## delta-zinc dicyanoaurate(I) (#15)
r2SCAN results
centroid of the Zn-projected phonon DOS: 182 cm⁻¹
centroid of the Au-projected phonon DOS: 79 cm⁻¹
centroid of the C-projected phonon DOS: 703 cm⁻¹
centroid of the N-projected phonon DOS: 575 cm⁻¹

## As2 O9 Zr2 (#64)
r2SCAN results
centroid of the Zr-projected phonon DOS: 230 cm⁻¹
centroid of the As-projected phonon DOS: 347 cm⁻¹
centroid of the O-projected phonon DOS: 451 cm⁻¹

## SiOF2 (P21)
r²SCAN+rVV10 results
centroid of the Si-projected phonon DOS: 611 cm⁻¹
centroid of the O-projected phonon DOS: 547 cm⁻¹
centroid of the F-projected phonon DOS: 347 cm⁻¹

## C1 O8 Rb3 V1 (#8)
r2SCAN results
centroid of the Rb-projected phonon DOS: 81 cm⁻¹
centroid of the V-projected phonon DOS: 396 cm⁻¹
centroid of the C-projected phonon DOS: 996 cm⁻¹
centroid of the O-projected phonon DOS: 446 cm⁻¹

## Mg1 O3 Sn2 (#62)
r2SCAN results
centroid of the Mg-projected phonon DOS: 319 cm⁻¹
centroid of the Sn-projected phonon DOS: 136 cm⁻¹
centroid of the O-projected phonon DOS: 393 cm⁻¹

## Cu1 Mg2 O8 V2 (#14)
r2SCAN results
centroid of the Cu-projected phonon DOS: 203 cm⁻¹
centroid of the Mg-projected phonon DOS: 304 cm⁻¹
centroid of the V-projected phonon DOS: 409 cm⁻¹
centroid of the O-projected phonon DOS: 454 cm⁻¹

## Ca1 Cu2 F8 Sr1 (#82)
r2SCAN results
centroid of the Sr-projected phonon DOS: 149 cm⁻¹
centroid of the Ca-projected phonon DOS: 223 cm⁻¹
centroid of the Cu-projected phonon DOS: 194 cm⁻¹
centroid of the F-projected phonon DOS: 274 cm⁻¹

## antifluorite dilithium oxide
r2SCAN results
centroid of the Li-projected phonon DOS: 473 cm⁻¹
centroid of the O-projected phonon DOS: 390 cm⁻¹

## α-gadolinium molybdate
r2SCAN results
centroid of the Gd-projected phonon DOS: 127 cm⁻¹
centroid of the Mo-projected phonon DOS: 284 cm⁻¹
centroid of the O-projected phonon DOS: 443 cm⁻¹

## La3AuGeSe7 (P63)
r²SCAN+rVV10 results
centroid of the La-projected phonon DOS: 104 cm⁻¹
centroid of the Au-projected phonon DOS: 76 cm⁻¹
centroid of the Ge-projected phonon DOS: 203 cm⁻¹
centroid of the Se-projected phonon DOS: 141 cm⁻¹

## F4 Pd1 Rb2 (#123)
r2SCAN results
centroid of the Rb-projected phonon DOS: 82 cm⁻¹
centroid of the Pd-projected phonon DOS: 182 cm⁻¹
centroid of the F-projected phonon DOS: 270 cm⁻¹

## FeVO4·H2O (#2)
r²SCAN+U results
centroid of the Fe-projected phonon DOS: 238 cm⁻¹
centroid of the V-projected phonon DOS: 418 cm⁻¹
centroid of the O-projected phonon DOS: 426 cm⁻¹
centroid of the H-projected phonon DOS: 1643 cm⁻¹